DFT results

Within PBE, a SnS2(110) slab (space group I-42d) (5.7 Å film) (remark: doubtful: it includes the strain energy of another functional's geometry) is found to have a surface energy of 0.28 J/m².
Co on the Ga site in GaSc3N4 (space group R-3m) (1 in 4) was studied in r2SCAN (remark: doubtful: it includes the strain energy of another functional's geometry), where its substitution energy equals 0.82 eV.
Within PBEsol, Rb2KAsCl6 (space group Fm-3m) is found to have a volume of 31.1 Å³ per atom.
In4SbAsP2 (space group P-42m) was studied in PBE, where its density equals 5.031 g/cm³, its mean distance to the nearest neighbour equals 2.652 Å, its lattice constant a equals 6.181 Å, its lattice constant c equals 6.203 Å, its mean distance from P to its 4 nearest neighbours equals 2.622 Å and its mean distance from Sb to its 4 nearest neighbours equals 2.794 Å.
a SnGe2Te3(010) slab (space group Cm) (8.5 Å film) was studied in HSE06@PBE, where its theoretical smallest direct gap equals 0.957 eV.
A neutral missing Ge atom (site 2 of 2) in GeSi2N4 (space group Pm) (28-atom cell) was studied in PBEsol+D3, where its net spin moment of the cell equals 3.92 μB and its largest spin moment on one atom equals 0.718 μB.
a Co2Sb(100) slab (space group P4/nmm) (5.6 Å film) was studied in LDA (remark: doubtful: it includes the strain energy of another functional's geometry), where its surface energy equals 1.93 J/m².
Within PBE, a hexagonal-diamond Ge(10-11) slab (space group P6_3/mmc) (17.1 Å film, hydrogen-capped) is found to have an electron affinity of 3.96 eV.